Simulation summary

DFT-HSE06 predicts that La2NiCuGe4 (C2) has a density of electronic states g(E) within roughly 0.4 eV on either side of the Fermi level of 0.260 states/eV per atom.
DFT-HSE06 gives neutral antisite Pt on the Pd sublattice in Y3PtPd2Sn3 (#157) (supercell of 27 atoms) a density of electronic states g(E) within roughly 0.4 eV on either side of the Fermi level of 0.290 states/eV per atom.
r2SCAN+rVV10+SOC gives Ti2Pd3Te8Se2 (#156) a density of electronic states g(E) within roughly 0.4 eV on either side of the Fermi level of 0.569 states/eV per atom.
DFT-HSE06 predicts that Ba2AlTe4 (P21/m) (remark: doubtful) has a density of electronic states g(E) within roughly 0.4 eV on either side of the Fermi level of 0.016 states/eV per atom.